DFT results

r²SCAN+rVV10 run on 180° polarization domain wall on (10-10) in wurtzite-structure AlN, IDB*, zigzag orientation, biaxial strain ε = -4% in the plane normal to [0001] (remark: not checked against measurements; small changes of the gap are unreliable) finished: calculated electronic band gap (of a single domain, on the supercell's k-mesh) = 5.34 eV, calculated electronic band gap (with the walls, on the supercell's k-mesh) = 5.33 eV, valence band edge relative to the single-domain value = -0.02 eV, conduction band edge energy referenced to the single-domain conduction band edge = -0.03 eV
DFT (PBEsol) run on Ti-alloyed polar Pca2₁ Hf0.5Zr0.5O2 with Ti on 6.25% of cation sites, (111) film, biaxial strain ε = -2%, one quasi-random cation arrangement in a Hf15Zr15Ti2O64 cell (remark: not checked against measurements) finished: calculated electronic band gap (counting any defect levels) = 3.08 eV
DFT (LDA) run on monoclinic Hf0.5Zr0.5O2 (P21/c) alloyed with Sc and Ta at 12.5% and 12.5% of the metal sites, respectively, zero stress, one Hf12Zr12Sc4Ta4O64 special quasirandom structure (SQS) (remark: not checked against measurements) finished: calculated electronic band gap (counting any defect levels) = 3.36 eV
DFT (r2SCAN) run on yttrium-doped Al0.75Sc0.25N, rocksalt phase, doping level 16.7% of cation sites, zero stress, one Al28Sc12Y8N48 special quasirandom structure (SQS) (remark: the same calculation in HSE06 missed its lab check) finished: calculated electronic band gap (counting any defect levels) = 1.35 eV
HSE06 on r²SCAN+rVV10 geometries run on layered Ruddlesden-Popper perovskite Ca2HfO4, (001) film, in-plane strain εxx = εyy = -2%, space group Pbca (remark: not checked against measurements) finished: calculated electronic band gap = 6.24 eV
r²SCAN+rVV10 run on Al-substituted wurtzite Zn0.67Mg0.33O (cation-site fraction 4.17%) with compensating cation vacancies (cation-site fraction 2.08%), zero stress, one Zn29Mg16Al2O48 special quasirandom structure (SQS) (remark: the same calculation in HSE06 missed its lab check) finished: calculated electronic band gap (counting any defect levels) = 1.63 eV
HSE06 on r²SCAN+rVV10 geometries run on wurtzite-structure AlN containing 8.33 at.% calcium and 8.33 at.% silicon relative to total cations, (0001) film, biaxial strain ε = +2%, one quasi-random cation arrangement in an Al40Ca4Si4N48 cell (remark: this method missed its lab check) finished: calculated electronic band gap (counting any defect levels) = 4.20 eV
HSE06 on r²SCAN+rVV10 geometries run on monoclinic HfO2 (P21/c), in-plane lattice fixed to the polar phase's (111) plane at -2% biaxial strain, most stable orientation of this phase (remark: not checked against measurements; the monoclinic phase is strongly distorted) finished: calculated electronic band gap = 6.26 eV
DFT (r2SCAN) run on polar o-Hf0.5Zr0.5O2 with 18.8% of the cations replaced by Y and 4.69% of the O sites left vacant as compensation, zero stress, one Hf13Zr13Y6O61 special quasirandom structure (SQS) (remark: not checked against measurements; the polar phase is strongly distorted; a more distorted form of the stress-free polar phase is lower) finished: calculated electronic band gap (counting any defect levels) = 4.28 eV
HSE06 on r²SCAN+rVV10 geometries run on MgO with the sodium chloride structure, (001)-oriented film, in-plane lattice constants fixed to those of NbN, space group I4/mmm (remark: not checked against measurements) finished: calculated electronic band gap = 5.78 eV
DFT (r2SCAN) run on monoclinic (P21/c) HfO2 with Ce on 12.5% of the cation sites, with the dopants clustered on neighbouring sites, stress-free, Hf28Ce4O64 cell (remark: not checked against measurements) finished: calculated electronic band gap (counting any defect levels) = 2.35 eV
HSE06 on r²SCAN+rVV10 geometries run on rock-salt MgO with 8 Be for Mg in 16 formula units, lowest arrangement found, stress-free, space group P1 (remark: not checked against measurements; the rock-salt cell is probably only metastable; the rock-salt cell is far from its ideal form) finished: calculated electronic band gap = 6.21 eV
HSE06 on r²SCAN+rVV10 geometries run on polar orthorhombic (Pca21) ZrO2 with Sr on 3.12% of the cation sites and compensating vacancies on 1.56% of the O sites, clamped to the polar phase's (111) plane at 0% biaxial strain, in its own lowest orientation, one quasi-random Zr31SrO63 cell (remark: not checked against measurements) finished: calculated electronic band gap (counting any defect levels) = 5.07 eV
DD-PBE0 on r²SCAN+rVV10 geometries run on 4-formula-unit SrTiO3 perovskite supercell with 1 Y substituted for Ti and 1 F for O, stress-free P1 structure, lowest-energy arrangement identified (remark: not checked against measurements) finished: calculated electronic band gap = 4.14 eV
hybrid DFT (HSE06) run on Sn-doped monoclinic HfO2 (P21/c) with 6.25% of cation sites doped and uncompensated O vacancies on 1.56% of O sites, zero stress, one Hf30Sn2O63 special quasirandom structure (SQS) (remark: not checked against measurements) finished: calculated electronic band gap (counting any defect levels) = 3.64 eV
HSE06 on r²SCAN+rVV10 geometries run on wurtzite AlN with O on 6.25% of the anion sites and compensating vacancies on 2.08% of the cation sites, (0001) film at -3% biaxial strain, Al47N45O3 cell (remark: this method missed its lab check) finished: calculated electronic band gap (counting any defect levels) = 5.01 eV